- protolytic elimination of HCl from MoH(O)$_{2}$Cl + H$_{2}$ to form MoH$_{2}$(O)$_{2}$ in the gas phase: ωB97X-D3(BJ) newly formed Mo–H bond distance in product 1 1.72 Å, Mayer bond order of the new Mo-H bond in the first product 0.94, net atomic charge of Mo in the first product by Hirshfeld partitioning 0.86 e, r(H–Cl) for the bond formed in the second product 1.28 Å, Mayer bond order (MBO) of the newly formed H–Cl bond in the second product 0.99